Calculations on PrAgGa in Imm2 with r2SCAN yield a formation energy of -0.55 eV/atom. Calculations on monoclinic Mg₅S₃Cl₄ in C2/m with r2SCAN yield a formation energy of -1.89 eV/atom. With r2SCAN, we obtain for hexagonal GdNbN₂ in P6₃/mmc a formation energy of -1.55 eV/atom. Calculations on tetragonal Sr₃Yb₂F₁₀ in I4/mmm with r2SCAN yield a formation energy of -4.15 eV/atom.